crystal; system; functional; remark; s-channel spin population in the atom's projector augmented-wave sphere [electrons]; l = 1 projected spin population in the atom's PAW augmentation sphere [electrons]; atomic d spin population ρ_d within the PAW radius [electrons]
amorphous InGaZnO4 of low density (5.24 g/cm³); "In atom (neighbours O at 1.98, 2.06 and 2.09 Å; H at 1.90 Å; nearest metal Zn at 3.31 Å; 1.9 Å from the defect) at an O vacancy holding one H (charge 0; as H on metal; the missing O was bonded to 2 In, 1 Ga and 1 Zn; nearest metals Zn at 1.7 Å, Ga at 1.9 Å, In at 2.3 Å, In at 2.6 Å and In at 3.9 Å)"; LAK on r²SCAN geometries; "a learned potential made the glass; this form is never the stable one in HSE06"; 0.014; 0.030; 0.006